Simulation summary

Task: estimate the DD-PBE0 on HSE06 geometries result for a nearest-neighbor H(i)–Al(Zr) pair in ordered Hf0.5Zr0.5O2 (Pc, no. 7) (polar orthorhombic phase, alternating Hf/Zr (001) layers, charge state +1, S = 1/2, approximately C1 symmetry) (remark: a lower, rearranged state exists).
Answer: spin population summed over all Al atoms 0.00 electrons, spin population summed over all H atoms 0.00 electrons, spin population summed over all Hf atoms -0.01 electrons, spin population summed over all O atoms 1.03 electrons and spin population summed over all Zr atoms -0.02 electrons

Q: What does PBEsol on HSE06 geometries give for Ta(Al) in α-Al2O3 (R-3c, no. 167) (charge state -3, total spin 1/2, approximate point group C1) (remark: this charge is never the stable one)?
A: The spin population summed over all Al atoms is 0.14 electrons, the spin population summed over all O atoms is 0.27 electrons and the spin population summed over all Ta atoms is 0.59 electrons.